Calculated properties

TiN (100), bare, reaction Ru(EtCp)(dmpd) → Ru(dmpd)* + EtCp* (Ru(EtCp)(dmpd) = (2,4-dimethylpentadienyl)(ethylcyclopentadienyl)ruthenium) at a full inhibitor layer of trimethoxy(propyl)silane (bound by Si(nPr)(OMe)3 → SiC5H13O2* + CH3O*; 1.7 per nm²), 1.78 nm² supercell
functional: optB88-vdW//r2SCAN+rVV10
remark: not checked against measurements; from a constrained structure, not a true saddle; its electronic state is in doubt
ΔE‡ (from the adsorbed state): 3.30 eV

cubic Ag (Fm-3m), isolated [110] nanowire with a diameter of 1.03 nm, made, 14 atoms/cell
functional: PBEsol on rescaled r2SCAN geometries
remark: not checked against measurements
energy per atom relative to the bulk crystal at 0 K: 0.469 eV/atom
excess energy normalized by the nominal surface area at 0 K: 1.15 J/m^2

gaseous CoCl2(NHMe2), name: dichloro(dimethylamine)cobalt
functional: ωB97M-V//ωB97X-D3(BJ)
remark: not checked against measurements
ionization energy without geometry relaxation: 9.42 eV
ionization energy (adiabatic): 9.12 eV
vertical electron affinity (VEA): 1.24 eV
EA_ad (anion is a loosely bound fragment complex): 1.54 eV
anion vertical detachment energy (anion consists of loosely bound fragments): 2.97 eV

(Sc,Ta)-codoped Hf0.5Zr0.5O2 in the non-polar Pbcn phase, with Sc on 6.25% and Ta on 6.25% of cation sites, zero external stress, random alloy modelled by one Hf14Zr14Sc2Ta2O64 SQS
functional: HSE06 on r2SCAN+rVV10 geometries
remark: not checked against measurements
calculated E_gap (counting any defect levels): 5.83 eV

Ru (0001), bare, RuO4 adsorbed on a full inhibitor layer of bis(dimethylamino)dimethylsilane (bound by SiMe2(NMe2)2 → SiC6H17N2* + ½ H2; 1.9 per nm²), 1.57 nm² supercell
functional: r2SCAN+rVV10
remark: the adsorbed precursor is ionized, so this holds only at about one per cell
shortest distance from the molecule's O to an inhibitor's H: 2.16 Å
height of the precursor Ru atom above the topmost heavy atom of the undisturbed layer: 0.1 Å
Q_Bader(adsorbate): -0.82 e

amorphous Al2O3 with 7.2 OH/nm², reaction [C4H10O3P]* + Mo(PhEt)2 → [C4H10O3P]Mo(PhEt)* + PhEt (Mo(PhEt)2 = bis(ethylbenzene)molybdenum) at a full inhibitor layer of butylphosphonic acid (bound by BuPO3H2 + OH* → PC4H10O3* + H2O; 5.4 per nm²), less one molecule per cell,, 1.11 nm² supercell
functional: HSE06-D3(BJ)//r2SCAN+rVV10
remark: not checked against measurements; one patch of a glass that a learned potential made; the reference layer relaxed to a lower form; the separated products may be too high; the slab has a lower form
overall reaction energy, separated reactants to separated products: 2.09 eV

amorphous InGaZnO4 (a-InGaZnO4), In atom (bonded to 5 O and 1 H; to 6 O without the defect; 1.95 Å from the defect) at an O vacancy holding one H (charge +1; as H on metal; the missing O was bonded to 3 In and 1 Ga; nearest metals In at 1.9 Å, In at 2.1 Å, Ga at 2.4 Å, In at 2.4 Å and Ga at 3.3 Å)
functional: r²SCAN
remark: such values missed their lab check, which had only other elements; a learned potential made the glass; includes a lasting rearrangement of the glass
QCC C_Q for In-115: 227 MHz
asymmetry parameter of the nuclear quadrupole interaction: 0.30

a-In–Ga–Zn–O with cation ratio In:Ga:Zn = 3:1:1, O atom (bonded to 3 In and 1 Zn; 3.03 Å from the defect) at an O vacancy holding one H (charge +1; as H on metal; the missing O was bonded to 2 In, 1 Ga and 1 Zn; nearest metals Ga at 1.9 Å, In at 2.4 Å, In at 2.5 Å, Zn at 2.6 Å and In at 3.4 Å)
functional: r²SCAN
remark: such values missed their lab check; a learned potential made the glass
electric quadrupole coupling constant C_Q of the O-17 nucleus: -2.43 MHz
asymmetry parameter of the nuclear quadrupole interaction: 0.20